{"formula": "triclinic ordered LaTe₀.₅Se₀.₂₅S₁.₂₅", "sg": "#1", "xc": "r²SCAN", "mixing enthalpy with respect to P1 La₄Se₃S₅ and P1 La₄Te₃S₅ [meV per atom]": 15.71}
{"formula": "trigonal InGa₅S₆", "sg": "#156", "case": "Sn substitutional on In (SnIn), 1/4 substitution", "xc": "DSH", "remark": "doubtful", "calculated maximum gap around the Fermi energy [eV]": 1.698, "net μ_spin per cell [μ_B]": 0.500, "largest atomic spin magnetic moment [μ_B]": 0.028}